Calculated properties

We ran HISS on near-interface N vacancy in Si3N4/GaN(1-100) (depth 1.3 Å in a-Si3N4 from interface 2, 3-fold Si-coordinated site, E_F = E_V(GaN), N2 molecule as reference) (remark: one site in one model; not converged with the cell's size; not checked against measurements) and found that its E^f (q = +1) is -0.83 eV and its E^f (q = -1) is 7.82 eV.
We ran DD-PBE0 on F_i in a-InGaZnO4 (quench rate 270 K/ps) (site where it relaxes to a fluoride ion in charge state -1, F coordinated to two In atoms at 2.09 and 2.26 Å, E_F at the CBM, relative to ½F2) (remark: a learned potential made the glass; not checked against measurements; one site in one model) and found that its defect formation energy E^f[X^q] for q = -1 is -4.14 eV.
We ran RPBE//rev-vdW-DF2 on SiH3 adsorbed on Ru/Si-terminated CsCl-type RuSi(110) precovered with 2.1 tmm per nm² (0.97 nm² cell, tmm: trimethylenemethane) (remark: the same calculation in rev-vdW-DF2 missed its lab check on clean surfaces) and found that its ΔE_form (ref. SiH4(g) and H2(g)) is -0.87 eV and its change in adsorption energy relative to the clean surface (positive = weaker binding) is -0.05 eV.
When CHCHCHCHCH* on Al-terminated Ni2Al3(10-11) is calculated with RPBE//rev-vdW-DF2 (remark: the same calculation in rev-vdW-DF2 missed its lab check), the ΔE_form (ref. CH4(g) and H2(g)) is 6.05 eV.
We ran HSE on C on Si's site near the interface of nitrided SiO2 on the polar faces of 4H-SiC (1.1 Å into the 4H-SiC from interface 2, the C face, (000-1), of 4H-SiC against nitrided SiO2, at a site bonded to 2 C + 2 N, Fermi level at the VBM of 4H-SiC, against graphite and Si) (remark: one site in one model; not checked against measurements) and found that its E^f (q = -1) is 6.93 eV, its E^f (q = -2) is 9.29 eV and its E^f (q = -3) is 13.42 eV.
We ran RPBE//rev-vdW-DF2 on OOH adsorbed on Ru(0001) precovered with 5.9 C2H5 per nm² (1.02 nm² cell) (remark: the same calculation in rev-vdW-DF2 missed its lab check on clean surfaces; an adsorbed state may be short-lived) and found that its ΔE_form (ref. H2O(g) and H2(g)) is 4.21 eV.
We ran optB88-vdW//rev-vdW-DF2 on CH3C(CH3)CH3 on Si-terminated tetragonal WSi2(112) with 14.5 preadsorbed Si atoms/nm² (slab area 1.24 × 10⁻¹⁴ cm² per cell) (remark: the same calculation in rev-vdW-DF2 missed its lab check on clean surfaces; the surface itself rearranges; the layer rearranges into a lower form than its reference; an adsorbed state may be short-lived; the search may have missed a lower arrangement of the layer) and found that its ΔE_form (ref. CH4(g) and H2(g)) is 1.09 eV and its change in adsorption energy relative to the clean surface (positive = weaker binding) is -0.06 eV.
We ran r²SCAN on O at an interstitial site in amorphous In-Ga-Zn oxide (In:Ga:Zn = 1:2:1 at. ratio) (at a site where it rests at charge 0 as a peroxide ion, with O bonded to In at 2.11 Å, In at 2.21 Å, and O bonded to Zn at 2.03 Å, Zn at 2.21 Å, In at 2.25 Å, Fermi level at the conduction band minimum, against ½O2) (remark: a learned potential made the glass; not checked against measurements, and a related check on crystals missed; one site in one model) and found that its defect formation energy E^f[X^q] for q = 0 is 0.50 eV and its defect formation energy E^f[X^q] for q = -2 is -0.83 eV.
We ran rev-vdW-DF2 on Ir(100) with adsorbed IrO(CH2CHCHCH2) (remark: this method missed its lab check; some starts fell apart, so it may be short-lived) and found that its E_f (vs. Ir(s), CH4(g), H2O(g), H2(g)) is 3.07 eV.
We ran RPBE//rev-vdW-DF2 on Pt(CH3)3Cp adsorbed on Si-terminated PtSi(011) (axes b < a < c) precovered with 5.7 I per nm² (slab area 1.58 × 10⁻¹⁴ cm² per cell) (remark: the same calculation in rev-vdW-DF2 missed its lab check on clean surfaces) and found that its formation energy (against Pt(CH3)3Cp(g)) is 0.25 eV.
We ran r²SCAN on In on Hf's site near the interface of amorphous HfO2 on amorphous InGa3Zn2O8 (5.7 Å into the amorphous HfO2 from interface 2, at a site bonded to 7 O, Fermi level at the VBM of amorphous InGa3Zn2O8, against tetragonal In and hcp Hf) (remark: one site in one model; includes a wider rearrangement of the stack; not checked against measurements) and found that its E^f (q = -1) is 7.58 eV.
When CH3N(CH2)NH adsorbed on Pt(111) is calculated with optB88-vdW//rev-vdW-DF2 (remark: the same calculation in rev-vdW-DF2 missed its lab check), the reaction energy to form it from the gases CH4, NH3 and H2 is 2.62 eV.